DFT results

aluminum nitride (AlN), point defect Co_Al, charge -1, spin 3/2, about C3v symmetry, nucleus: N with 4 Al at 1.89 to 1.90 Å, 3.09 Å from the atom with the most spin | r2SCAN on HSE06 geometries | quadrupole coupling eQVzz/h of ¹⁴N: -0.02 MHz | net spin on the atom (in its Voronoi cell): 0.010 electrons
hafnon (hafnium silicate), B_Si–N_O pair, charge -1, spin 1/2, about Cs symmetry, nucleus: N with 1 B at 1.55 Å and 2 Hf at 2.18 to 2.24 Å, part of the defect and with the most spin | r2SCAN on HSE06 geometries | quadrupole coupling eQVzz/h of ¹⁴N: 5.83 MHz | net spin on the atom (in its Voronoi cell): 0.861 electrons
gallium nitride (GaN), Fe_Ga–P_N pair, charge +1, spin 2, about C3v symmetry, nucleus: N with 1 Fe at 1.91 Å and 3 Ga at 1.96 to 1.98 Å, 1.91 Å from the atom with the most spin, mean of 3 alike | r2SCAN on HSE06 geometries (remark: may be spin-contaminated) | quadrupole coupling eQVzz/h of ¹⁴N: 0.61 MHz | net spin on the atom (in its Voronoi cell): 0.153 electrons
boron nitride (BN) (#216), V_B–Hᵢ pair, charge 0, spin 1, about C3v symmetry, nucleus: N with 4 B at 1.56 to 1.58 Å, 2.46 Å from the atom with the most spin, mean of 6 alike | r2SCAN on HSE06 geometries | quadrupole coupling eQVzz/h of ¹⁴N: 0.23 MHz | net spin on the atom (in its Voronoi cell): 0.041 electrons
gallium arsenide (GaAs), N_As–Si_Ga pair, charge 0, spin 1/2, about Cs symmetry, nucleus: N with 1 Si at 1.83 Å and 3 Ga at 2.14 to 2.16 Å, part of the defect, 1.83 Å from the atom with the most spin | r2SCAN on HSE06 geometries (remark: this charge is never the stable one; probably depends on the cell's size) | quadrupole coupling eQVzz/h of ¹⁴N: 0.47 MHz | net spin on the atom (in its Voronoi cell): 0.066 electrons
β-Si3N4 (P63/m), C on Si's site next to Ti on Si's site, charge -1, spin 1/2, about Cs symmetry, nucleus: N with 2 Si at 1.67 to 1.68 Å and 1 Ti at 1.93 Å, 1.93 Å from the atom with the most spin, mean of 2 alike | r2SCAN on HSE06 geometries | quadrupole coupling eQVzz/h of ¹⁴N: 1.27 MHz | net spin on the atom (in its Voronoi cell): 0.005 electrons
bixbyite yttria, N_O–N_O pair, charge +1, spin 1/2, about C2 symmetry, nucleus: N with 1 N at 1.38 Å and 3 Y at 2.27 to 2.48 Å, part of the defect and with the most spin, mean of 2 alike | r2SCAN on HSE06 geometries | quadrupole coupling eQVzz/h of ¹⁴N: -4.30 MHz | net spin on the atom (in its Voronoi cell): 0.442 electrons
sinoite (disilicon dinitride oxide), point defect Ni_Si, charge 0, spin 2, about C1 symmetry, nucleus: N with 2 Si at 1.75 to 1.76 Å and 1 Ni at 1.90 Å, 1.9 Å from the atom with the most spin | r2SCAN on HSE06 geometries | quadrupole coupling eQVzz/h of ¹⁴N: 2.63 MHz | net spin on the atom (in its Voronoi cell): 0.744 electrons
theta-aluminum oxide, N_O–V_Al pair, charge -2, spin 1, on the Al site with 4 O at a mean 1.77 Å and the O site with 3 Al at a mean 1.83 Å, about Cs symmetry, nucleus: N with 2 Al at 1.93 Å, part of the defect and with the most spin | r2SCAN on HSE06 geometries | quadrupole coupling eQVzz/h of ¹⁴N: -6.30 MHz | net spin on the atom (in its Voronoi cell): 1.733 electrons